Crystal  Space group  System  Functional  Remark  Result
AgZn3InS5  P1  -  HSEsol  -  theoretical width of the largest electronic gap close to EF 2.334 eV; theoretical gap between the highest occupied and lowest unoccupied levels 2.334 eV
ordered LiIn₂BiSe₁.₅S₀.₅  C2  -  PET-OMAD-S (machine-learned potential)  -  polycrystalline transverse sound velocity 1.424 km/s; elastic Debye temperature θD 155.5 K
Ta₅Mo₃  C2/m  Nb incorporated on the Ta sublattice (NbTa) (site 3 of 3), 1 out of 15  PBEsol  -  energy of substitution 0.07 eV
(100) CrPd₄Au₄ surface  I4/mmm  8.4 Å thick  PBEsol  not the ground state  surface energy 1.76 J/m^2